Computed values

A neutral indium vacancy (site 5 of 6) in ScIn₆GaN₈ (No. 6) (32-atom host supercell, chemical potentials taken from the elemental phases) was studied in PBEsol, where its E_form equals 6.59 eV.
Within PBEsol, a substitutional lead impurity at the aluminum site in Ti₂Rh₂CoCuAl₂ (No. 115) (1 in every 8 substituted) is found to have a density of states within about 0.4 eV of the Fermi energy of 0.632 states/eV per atom, an electron spin polarization in an energy window around EF of 12.06 %, a net spin magnetisation per cell of 5.096 Bohr magnetons and a highest spin moment of any atom of 1.095 Bohr magnetons.
a (1 1 0)-oriented SrTcO₃ surface (No. 12) (thickness t = 10.4 Å) was studied in vdW-DF3-opt1, where its IP equals 3.83 eV.
Within HSE06, a substitutional tin impurity at the bismuth site in Ca₄BiTe₂I (No. 139) (1 in every 4 substituted) (remark: doubtful: it includes the strain energy of another functional's geometry) is found to have a substitution energy E_sub of 1.88 eV.
Within PBEsol, a (11-20)-oriented Ba₂H₃I surface (No. 164) (thickness t = 4.4 Å) is found to have a conduction band minimum below the vacuum level of 1.43 eV.
Within PBEsol, NaLiCaBr₄ (No. 8) (remark: doubtful) is found to have a volume of 28.1 Å³/atom.
A neutral Sr vacancy in Sr2Zn7In (P-4m2) (30-atom cell, from the pure elements) was studied in r²SCAN, where its E_form equals 3.26 eV.
A neutral zinc-on-silver antisite in Zr₄AgZn (No. 123) (calculated in a cell of 24 atoms) was studied in LDA, where its density of states within about 0.4 eV of the Fermi energy equals 0.885 states/eV per atom.